DFT results

r2SCAN+SOC gives monoclinic bismuth telluride (Bi$_2$Te$_5$) (No. 12) an electronic DOS in a window of about ±0.2 eV centered on the Fermi energy of 0.121 states/eV per atom.

r2SCAN+D3(BJ) gives trigonal tantalum tungsten molybdenum sulfide (TaWMo$_2$S$_8$) (No. 156) (+1% (0001) biaxial strain) an electronic DOS in a window of about ±0.4 eV centered on the Fermi energy of 0.178 states/eV per atom, an E$_{strained}$ − E$_{unstrained}$ of 3.191 meV atom⁻¹ and an average in-plane normal stress (+ tensile, − compressive) of 2.825 GPa.